Simulation summary

Task: estimate the r2SCAN+rVV10 with PBEsol's Born charges and ε∞ result for the Ruddlesden-Popper phase Sr4Ti3O10 with 2 Zr substituted for Ti in a cell of 2 formula units (lowest-energy arrangement found, stress-free relaxation, SG P21/c, a ≤ b per the ideal Ruddlesden-Popper cell, single domain at 0 K with strain fixed) (remark: this method missed its lab check; the Ruddlesden-Popper cell can't hold tilts that may lower it; functionals disagree over twofold along one direction).
Answer: lowest principal value of the static dielectric constant κ 27.4, intermediate principal static relative permittivity 166 and largest principal static dielectric constant 223

Task: estimate the PBEsol result for a BaTiO3–CaTiO3 perovskite superlattice with (111) orientation (3/1 stacking of cation planes, stress-free, space group P1, pseudocubic axes a ≤ b ≤ c, single domain, 0 K, fixed strain) (remark: the same calculation in r2SCAN+rVV10 missed its lab check; the cell is polar, so this may be a frozen ferroelectric's response).
Answer: lowest principal value of the static dielectric constant κ 25.2, intermediate principal static relative permittivity 145 and largest principal static dielectric constant 264

Q: What does r2SCAN+rVV10 with PBEsol's Born charges and ε∞ give for indium- and antimony-doped TiO2 anatase (1 In and 1 Sb in place of titanium in 16 formula units) (energetically most favorable arrangement found, stress-free cell (P1), referred to ideal anatase axes with a ≤ b, mechanically clamped single-domain response at 0 K) (remark: this method missed its lab check; functionals disagree on whether it's polar; the cell is polar, so this may be a frozen ferroelectric's response)?
A: The lowest principal value of the static dielectric constant κ is 24.3, the intermediate principal static relative permittivity is 55.2 and the largest principal static dielectric constant is 81.4.

Task: estimate the r2SCAN+rVV10 with PBEsol's Born charges and ε∞ result for perovskite KTaO3 with 1 Ta replaced by Nb in a supercell of 8 formula units (R3m, relaxed at zero stress, pseudocubic axes a ≤ b ≤ c, monodomain, mechanically clamped response at 0 K) (remark: this method missed its lab check; functionals disagree on whether it's polar; the soft mode is very sensitive to the pseudopotentials; the cell is polar, so this may be a frozen ferroelectric's response).
Answer: lowest principal value of the static dielectric constant κ 234, intermediate principal static relative permittivity 285 and largest principal static dielectric constant 285

Q: What does r2SCAN+rVV10 with PBEsol's Born charges and ε∞ give for a (001) superlattice of perovskite SrTiO3 and SrHfO3 (1 and 3 cation planes in turn, stress-free, space group Pc, pseudocubic axes a ≤ b, single domain at 0 K and fixed strain) (remark: not checked against measurements; the cell is polar, so this may be a frozen ferroelectric's response; omits the quantum motion that keeps real SrTiO3 non-polar)?
A: The lowest principal value of the static dielectric constant κ is 28.3, the intermediate principal static relative permittivity is 29.1 and the largest principal static dielectric constant is 35.7.

Q: What does LDA give for anatase TiO2 with 1 La for Ti and 1 V for Ti in 16 formula units (lowest arrangement found, stress-free, space group P1, the ideal anatase cell's axes a ≤ b, single domain at 0 K and fixed strain) (remark: the same calculation in r2SCAN+rVV10 missed its lab check; the cell is polar, so this may be a frozen ferroelectric's response)?
A: The lowest principal value of the static dielectric constant κ is 27.7, the intermediate principal static relative permittivity is 40.7 and the largest principal static dielectric constant is 115.